Computed values

r2SCAN+rVV10 gives the band of the Si-H stretch of SiH3 bonded to O (the higher in wavenumber of 2 such; 2 modes per cell) at the reacting site after the step O-H* + SiH3(NiPr2) → O-SiH3* + HNiPr2 on amorphous SiO$_{2}$ with 4.1 OH/nm² (slab model with a cell area of 1.5 nm²) (remark: not checked against measurements; one small patch, and a learned potential made the glass; the product may have lower forms) an integrated IR absorption intensity per cell, polarised along the surface normal of 63 km/mol. GGA-PBEsol predicts that the band of the symmetric Ge-H stretch of GeH3 bonded to Si (one mode per cell) at the reacting site after the step GeH4(g) → GeH3* + H* (at an adatom and the nearest rest atom (bare Si and bare Si)) on clean Si(111)-2×2 with adatoms (slab model with a cell area of 1.5 nm²) (remark: not checked against measurements; the product may have lower forms) has an integrated IR absorption intensity per cell, polarised along the surface normal of 58 km/mol.